{"compound": "MgY2HfO6", "space_group": "P21/c", "system": "P substituting for O (site 3 of 3), 1 in 24", "method": "r²SCAN+D3(BJ)-ATM", "net spin magnetisation per cell [μB]": 1, "highest spin moment of any atom [μB]": 0.468}
{"compound": "rock-salt YN", "space_group": "Fm-3m", "system": "point defect Te_Y, 1 in 16", "method": "EV93", "calculated largest gap near EF [eV]": 0.784, "calculated gap between the highest occupied and lowest unoccupied levels [eV]": 0.000, "lab value": "undoped YN (Fm-3m): band gap 1.5 eV"}
{"compound": "Pd8Au2Te", "space_group": "C2/m", "system": "(100) face, 20.6 Å film", "method": "DFT (r2SCAN)", "mean density of states in a window of roughly ±0.2 eV centred on EF [states/eV per atom]": 0.693}
{"compound": "Ti4Pd5Zn", "space_group": "P4/mmm", "system": "neutral Zn-on-Ti antisite (site 1 of 2), 40-atom cell, from the pure elements", "method": "DFT (r2SCAN)", "E_form [eV]": -0.18}
{"compound": "Hf2Ge", "space_group": "I4/mcm", "system": "point defect Ta_Hf, 1 in 16", "method": "hybrid DFT (HSE06)", "mean density of states in a window of roughly ±0.4 eV centred on EF [states/eV per atom]": 0.285}
{"compound": "KCl3", "space_group": "P-1", "system": "(001) face, 22.8 Å film", "method": "DFT (r2SCAN)", "VBM depth below vacuum [eV]": 7.31}
{"compound": "gamma-TiAl", "space_group": "P4/mmm", "system": "Gd substituting for Ti, 1 in 16", "method": "WC", "mean density of states in a window of roughly ±0.4 eV centred on EF [states/eV per atom]": 0.896, "spin polarization ratio near the Fermi energy [%]": -0.50, "net spin magnetisation per cell [μB]": 7.445, "highest spin moment of any atom [μB]": 7.112}
{"compound": "Rh4Ni2In2BC", "space_group": "I4/mmm", "method": "PET-OMat-S (machine-learned potential)", "Voigt–Reuss–Hill shear modulus [GPa]": 66.20, "Young's modulus (Voigt–Reuss–Hill average) [GPa]": 177.7, "highest Gamma-point phonon wavenumber of the calculated cell [cm⁻¹]": 674.1, "ΔE_mix vs. P4/mmm Rh2NiInB and P4/mmm Rh2NiInC [meV per atom]": -5.192, "Hill-averaged Poisson ratio": 0.342, "longitudinal sound speed in the polycrystalline material [km/s]": 5.325}
{"compound": "CuInSn", "space_group": "F-43m", "system": "(110) surface, 4.5 Å film", "method": "hybrid DFT (HSE06)", "remark": "doubtful: it includes the strain energy of another functional's geometry", "surface energy [J m⁻²]": 0.62}
{"compound": "Zr2FeAl3", "space_group": "R-3m", "method": "HSEsol", "mean density of states in a window of roughly ±0.4 eV centred on EF [states/eV per atom]": 0.586, "spin polarization ratio near the Fermi energy [%]": 6.16, "highest spin moment of any atom [μB]": 3.062}
{"compound": "PdSe", "space_group": "P4_2/m", "system": "point defect C_Se, 1 in 16", "method": "PET-MAD-S 1.6 (machine-learned potential)", "energy of substitution [eV]": 3.89}
{"compound": "SnSi3", "space_group": "P3m1", "system": "point defect Al_Sn (site 2 of 2), 1 in 8", "method": "PET-OMAD-S (machine-learned potential)", "energy of substitution [eV]": 0.09}
{"compound": "Ni4ZnO8", "space_group": "R-3m", "system": "point defect Co_Ni (site 1 of 2), 1 in 8", "method": "DFT-PBEsol", "remark": "not the ground state", "mean density of states in a window of roughly ±0.4 eV centred on EF [states/eV per atom]": 0.560, "spin polarization ratio near the Fermi energy [%]": 10.28, "net spin magnetisation per cell [μB]": 2.011, "highest spin moment of any atom [μB]": 1.448}
{"compound": "SbTe", "space_group": "P-3m1", "system": "point defect Cr_Sb (site 3 of 3), 1 in 18", "method": "r²SCAN+D3(BJ)", "unit cell dimension a [Å]": 4.274, "cell length c [Å]": 23.71, "⟨d⟩ from the doped site to its 3 NNs [Å]": 2.827, "relative change in mean atomic volume [%]": -2.376}
{"compound": "B20 NiSi", "system": "point defect Cu_Ni, 1 in 16", "method": "DFT (LDA)", "remark": "doubtful: the average over energy may be far from the value at the Fermi level itself, and can even change the other way", "mean density of states in a window of roughly ±0.4 eV centred on EF [states/eV per atom]": 0.382}
{"compound": "Ba5Ta4O15", "space_group": "P-3m1", "system": "point defect Br_O (site 3 of 3), 1 in 15", "method": "DFT (LDA)", "calculated largest gap near EF [eV]": 2.698, "calculated gap between the highest occupied and lowest unoccupied levels [eV]": 0.000, "lab value": "Ba5Ta4O15 (P-3m1): optical gap 4.06 eV (undoped)"}
{"compound": "Pt5Ag6", "space_group": "C2/m", "method": "MS1", "calculated band gap Eg [eV]": 0.00}
{"compound": "Hf3GaN2", "space_group": "P6_3/mmc", "system": "point defect Si_Ga, 12.5% Si", "method": "hybrid DFT (HSE06)", "mean density of states in a window of roughly ±0.4 eV centred on EF [states/eV per atom]": 0.253}
{"compound": "WTi7Si5Ge3", "space_group": "Pm", "system": "neutral point defect V_Si (site 2 of 5), 32-atom cell, from the pure elements", "method": "OFR2", "remark": "doubtful: it includes the strain energy of another functional's geometry", "E_form [eV]": 1.82}
{"compound": "HfTiAsP", "space_group": "P-3m1", "system": "(11-20) face, 9.0 Å film", "method": "DFT-PBEsol", "mean density of states in a window of roughly ±0.2 eV centred on EF [states/eV per atom]": 0.582}
{"compound": "TaNbC", "space_group": "P3m1", "system": "(11-20) face, 7.8 Å film", "method": "hybrid DFT (HSE06)", "remark": "doubtful: it includes the strain energy of another functional's geometry", "surface energy [J m⁻²]": 3.59}
{"compound": "LiCuGa2Se4", "space_group": "I-42m", "system": "point defect Si_Ga, 1 in 10", "method": "PBEsol+D3(BJ)", "calculated largest gap near EF [eV]": 0.416, "calculated gap between the highest occupied and lowest unoccupied levels [eV]": 0.000}
{"compound": "Al16P10SiAs5", "space_group": "P1", "system": "close pair", "method": "hybrid DFT (HSE06)", "remark": "doubtful", "calculated largest gap near EF [eV]": 1.262}
{"compound": "BiSbSe3", "space_group": "Pmn2_1", "system": "two-dimensional crystal, 1 layer", "method": "r²SCAN+D3(BJ)", "cleaving energy [J m⁻²]": 0.46}
{"compound": "SrCu2Se2", "space_group": "P-3m1", "system": "(11-20) face, 8.2 Å film", "method": "WC", "electron affinity χ [eV]": 2.94}
{"compound": "Ga3PAsSb", "space_group": "P3m1", "system": "point defect Ge_P (site 1 of 2), 1 in 8", "method": "DFT (r2SCAN)", "energy of substitution [eV]": 0.82}
{"compound": "PtNi3Al4", "space_group": "I4/mmm", "system": "point defect Sn_Al, 1 in 16", "method": "r²SCAN+SOC", "remark": "doubtful: it includes the strain energy of another functional's geometry", "energy of substitution [eV]": 1.92}
{"compound": "RbTl2F7", "space_group": "Cmmm", "system": "(100) surface, 6.9 Å film", "method": "hybrid DFT (HSE06)", "surface energy [J m⁻²]": 0.21}
{"compound": "PtTe2", "system": "point defect Sn_Pt in a sheet, 1 in 12", "method": "hybrid DFT (HSE06)", "energy of substitution [eV]": 1.00}
{"compound": "MgHgZnS3", "space_group": "C2", "system": "point defect Sb_Hg, 1 in 5", "method": "SevenNet-l3i5+D3(BJ) (machine-learned potential)", "energy of substitution [eV]": 0.97}
{"compound": "In2Al3P3Sb2", "space_group": "R3m", "system": "point defect Cd_In (next to 1 P and 3 Sb), 1 in 8", "method": "AM05", "remark": "doubtful: it includes the strain energy of another functional's geometry", "energy of substitution [eV]": -0.07}
{"compound": "Ti4C3O", "space_group": "R-3m", "system": "(11-20) face, 6.1 Å film", "method": "DFT (r2SCAN)", "mean nearest-neighbour distance [Å]": 2.009, "distance between the top and bottom atomic planes of the slab [Å]": 4.635, "shortest nearest-neighbor distance [Å]": 1.960}